Simulation summary

Compound & Space group & Case & Method & Remark & Calculated direct gap E$_{g}$,dir [eV] \\
\hline
SnTiBa$_{2}$O$_{6}$ & P4/mmm & +3% equibiaxial strain in (001), other strain components zero & PBEsol0 & - & 3.837 \\
GeSb$_{2}$Se$_{4}$ & - & 2D form, -1% in-plane uniaxial strain perpendicular to the shortest lattice vector & DFT (r2SCAN) & - & 0.533 \\
ScTaO4 & P-4m2 & at 3 GPa & hybrid DFT (HSE06) & - & 4.444 \\
TlSbO$_{2}$ & P4mm & - & GW (G0W0 from PBE) & - & 2.111 \\
ordered In$_{0.5}$Al$_{0.5}$Sb & R3m & shear strain of +6.75% between the [11$\bar{2}$0] and [0001] directions & PW91 & doubtful: the gap is so narrow that the bands may be crossed or inverted & 0.110 \\
AlGaV2Se8 & C2 & -0.75% biaxial strain in the (001) plane & PBE0+D3(BJ)-ATM & - & 1.581 \\
ordered Sn$_{0.5}$Ge$_{0.5}$Se$_{0.5}$Te$_{0.5}$ & R3m & -1.5% equibiaxial strain in (0001) & WC & - & 0.253 \\
NbLaBa$_{2}$O$_{6}$ & C2/m & - & DFT-PBEsol & - & 3.260 \\